Computed values

formula & symmetry & case & functional & room-temperature spectral width of the acceptor emission [eV] & defect Huang-Rhys factor S \\
\hline
Mo$_{2}$PtO$_{8}$ & C2/c & substitutional nitrogen impurity at the oxygen site ($\mathrm{N_{O}}$) & the study of a defect (r2SCAN, along one configuration coordinate) & 0.49 & 8.8 \\
GePBr & Pnma & substitutional silicon impurity at the phosphorus site ($\mathrm{Si_{P}}$) & the study of a defect (r2SCAN+rVV10, along one configuration coordinate) & 0.33 & 14.3 \\
(CH$_{4}$)(S$_{8}$)$_{2}$ & P$\bar{4}$ & substitutional phosphorus impurity at the sulfur site ($\mathrm{P_{S}}$) & the study of a defect (r2SCAN+rVV10, along one configuration coordinate) & 0.29 & 6.6 \\
AlGaBeLi$_{2}$S$_{5}$ & C2 & substitutional phosphorus impurity at the sulfur site ($\mathrm{P_{S}}$) & the study of a defect (r2SCAN+rVV10, along one configuration coordinate) & 0.51 & 16.7 \\